We ran r2SCAN on a •N≡Si2Ga dangling bond with an added H, near the interface of Si$_{3}$N$_{4}$ on polar-face GaN (interface 1, GaN (0001) (Ga face)/amorphous Si$_{3}$N$_{4}$, d = 1.3 Å into the Si$_{3}$N$_{4}$) (remark: one site in one model; a lower structure may be missing; not checked against measurements) and found that its passivation energy ΔE$_{pass}$ w.r.t. molecular H$_{2}$ at E$_{F}$ − E$_{VBM}$ = E$_{g}$/2 in GaN (< 0 if exothermic) is -1.47 eV.
We ran HSE06 on N_O with added H near the a-Al$_{2}$O$_{3}$/a-In$_{3}$GaZn$_{2}$O$_{8}$ interface (depth in a-In$_{3}$GaZn$_{2}$O$_{8}$ = 2.4 Å, relative to interface 1) (remark: one site in one model; includes a wider rearrangement of the stack; its depth differs with its charge; the passivant doesn't stay bonded at the defect; not checked against measurements) and found that its ΔE of the passivation reaction with H$_{2}$ molecules as reference, E$_{F}$ = midgap of a-In$_{3}$GaZn$_{2}$O$_{8}$ (ΔE < 0 exothermic) is -0.82 eV.